Computed values

| Formula | System | Theory | Remark | Shortest bond from adsorbate O to surface Zr [Å] | Shortest hydrogen bond (O-H···O, from the adsorbate's H to the acceptor) [Å] | Largest change in O-H bond length on adsorption [Å] | Largest change in C-O bond length on adsorption [Å] | Largest change in C-H bond length on adsorption [Å] |
|---|---|---|---|---|---|---|---|---|
| acetic acid adsorbed on hydroxylated monoclinic ZrO2(-111), with 2.3 terminal OH, 2.3 bridging OH and 2.3 H2O per nm² | molecular adsorbate, areal density 0.75 nm⁻² | r2SCAN+rVV10 | at best metastable, as a reacted form is lower in r2SCAN+rVV10 | 2.30 | 1.41 | 0.097 | -0.069 | -0.004 |